Simulation summary

We ran DFT-PBEsol on Pb2Pd6Sc (P-62m, no. 189) and found that its formation energy per atom is -0.4 eV per atom.
When AlMoGe (I4mm, no. 107) is calculated with DFT-r2SCAN, the formation energy per atom is -0.2 eV per atom.
We ran AM05 on Sn2CdNiU2 (P-6m2, no. 187) (remark: doubtful: it includes the strain energy of another functional's geometry) and found that its formation energy per atom is 0.0 eV per atom.
We ran DFT-PBEsol on AgCuY2O4 (P-6m2, no. 187) and found that its formation energy per atom is -2.4 eV per atom.
We ran DFT-PBEsol on NbCo3NiAg (Cm) (Cm order with 42% unlike pairs) and found that its formation energy per atom is 0.0 eV per atom.
We ran PBEsol+D3(BJ) on GaHg2CuTe4 (I-4, no. 82) (remark: doubtful: it includes the strain energy of another functional's geometry) and found that its formation energy per atom is -0.1 eV per atom.
When CuGaN2Se6 (P-31c) is calculated with DFT (LDA) (remark: doubtful: it includes the strain energy of another functional's geometry), the formation energy per atom is 0.2 eV per atom.
We ran DFT-PBEsol on Cu2SnSiBr12 (P-1) and found that its formation energy per atom is -0.6 eV per atom.
We ran SOGGA on Sc6C (P-31m, no. 162) and found that its formation energy per atom is -0.1 eV per atom.
We ran AM05 on Cr2Y2C3 (C2/m, no. 12) (remark: doubtful: it includes the strain energy of another functional's geometry) and found that its formation energy per atom is -0.4 eV per atom.
We ran DFT-PBEsol on In5Au8Ni (Amm2, no. 38) and found that its formation energy per atom is -0.1 eV per atom.
When Ag3Cd (P63/mmc, no. 194) is calculated with DFT-PBEsol, the formation energy per atom is -0.1 eV per atom.
We ran rev-vdW-DF2 on SnTaSe4 (P-3m1, no. 164) and found that its formation energy per atom is -0.5 eV per atom.
We ran DFT-r2SCAN on Pb2STe (Cm, no. 8) and found that its formation energy per atom is -0.6 eV per atom.
When RbCsO2 (C2/c, no. 15) is calculated with LAK (remark: doubtful: it includes the strain energy of another functional's geometry), the formation energy per atom is -1.2 eV per atom.
When AlPd3AuNi (P-6m2, no. 187) is calculated with AM05 (remark: doubtful: it includes the strain energy of another functional's geometry), the formation energy per atom is -0.2 eV per atom.
We ran DFT-PBEsol on Ca3SeO6 (R-3) and found that its formation energy per atom is -2.3 eV per atom.
We ran PET-OMAD-S (machine-learned potential) on Cd2Mg2TeSe3 (Pm, no. 6) and found that its formation energy per atom is -0.8 eV per atom.
We ran DFT-PBEsol on YAu2SnAl (P4/nmm) and found that its formation energy per atom is -0.6 eV per atom.
We ran MACE-MPA-0 (machine-learned potential) on Li2ScInS4 (P2221) and found that its formation energy per atom is -1.3 eV per atom.
When ZnHfMg (P4/nmm, no. 129) is calculated with DFT (LDA) (remark: doubtful: it includes the strain energy of another functional's geometry), the formation energy per atom is -0.1 eV per atom.
We ran DFT-HSE06 on Hf5Al (P-62m) (remark: doubtful: it includes the strain energy of another functional's geometry) and found that its formation energy per atom is -0.1 eV per atom.
When Cu2Bi2O2SSe (P4mm) is calculated with HSE06+D3(BJ) (remark: doubtful: it includes the strain energy of another functional's geometry), the formation energy per atom is -0.8 eV per atom.
When AlNb3Hf2N6 (Amm2, no. 38) is calculated with DFT-PBEsol, the formation energy per atom is -1.3 eV per atom.
When W3VTa2 (P4/mmm, no. 123) is calculated with MACE-MPA-0 (machine-learned potential), the formation energy per atom is -0.1 eV per atom.
When Ta3AsS6 (P21/m, no. 11) is calculated with rev-vdW-DF2, the formation energy per atom is -0.8 eV per atom.
When C12H10As2Te2 (P1) is calculated with rVV10 (remark: doubtful: it relaxed to a cell whose proportions differ from the given one's by over 8%), the formation energy per atom is 0.2 eV per atom.
We ran vdW-DF-cx on Al2Te2ClBr (Cm, no. 8) (remark: doubtful: it includes the strain energy of another functional's geometry) and found that its formation energy per atom is -0.9 eV per atom.
We ran RPA@r2SCAN on V2ScB6 (P63/mmc, no. 194) and found that its formation energy per atom is -0.8 eV per atom.
When In2Fe (Fddd, no. 70) is calculated with optB88-vdW (remark: not the ground state; doubtful: it includes the strain energy of another functional's geometry), the formation energy per atom is 0.5 eV per atom.
When Pt2In3 (P-3m1) is calculated with DFT-HSE06, the formation energy per atom is -0.7 eV per atom.
When SnSb4Se7 (P-3m1, no. 164) is calculated with DFT (LDA), the formation energy per atom is -0.3 eV per atom.